First-principles data

r²SCAN+rVV10 run on NbS2F2 [P-1], (10-2) surface, ending in half a plane of S over half a plane of S and F finished: surface energy = 0.32 J/m²
r²SCAN+rVV10 run on (0001)-oriented A7 P surface [#166], P-terminated, with P beneath finished: surface energy = 0.22 J/m²
r²SCAN+rVV10 run on La2SbN [P4/nmm], (001) surface, ending in La over Sb finished: surface energy = 0.48 J/m²
r2SCAN run on (001)-oriented NdAuAl surface [#62], Nd-terminated, with Au beneath finished: surface energy = 1.39 J/m²
r²SCAN+rVV10 run on (10-12)-oriented BiGeTe3 surface [#162], Te-terminated, with Te, BiGe, Te and Te beneath finished: surface energy = 0.32 J/m²
r2SCAN run on Ca2VN3 [C2/c], (001) surface, ending in N over Ca finished: surface energy = 1.20 J/m²
r²SCAN+rVV10 run on (100)-oriented Ca3MgNi2 surface [#12], Ca-terminated, with Ca and Ca beneath finished: surface energy = 0.43 J/m²
r2SCAN run on (110)-oriented rock-salt TaC surface [#225], TaC-terminated, with TaC beneath finished: surface energy = 3.44 J/m²; vs measured: TaC (phase not stated): mean surface energy 1.29 J/m² (1373 K)